Calculated properties

r2SCAN+rVV10 gives amorphous Si62Sr38 oxynitride with 37% N (remark: a learned potential made the glass; this method failed its lab check; its conductivities tend to be low) an Allen-Feldman thermal conductivity at 600 K of 0.815 W/(m K).